First-principles data

According to HSE06 on r²SCAN+rVV10 geometries, La/Ta co-substituted Pca2₁ ZrO2 (La on 6.25% of cation sites, Ta on 6.25% of cation sites) ((001) film, +2% biaxial strain, Zr28La2Ta2O64 SQS cell, homogeneous polarization switching via Pbcm with O crossing the cation planes) (remark: not checked against measurements) has an energy barrier to polarisation reversal, ΔEb of 180.3 meV per formula unit. According to HSE06 on r²SCAN+rVV10 geometries, Ca/Ta co-substituted Pca2₁ HfO2 (Ca on 6.25% of cation sites, Ta on 12.5% of cation sites) (0 GPa, one Hf26Ta4Ca2O64 quasirandom supercell, lowest of the unconstrained ferroelectric switching paths found, 32 formula units) (remark: not checked against measurements) has an energy barrier to polarisation reversal, ΔEb of 39.7 meV per formula unit.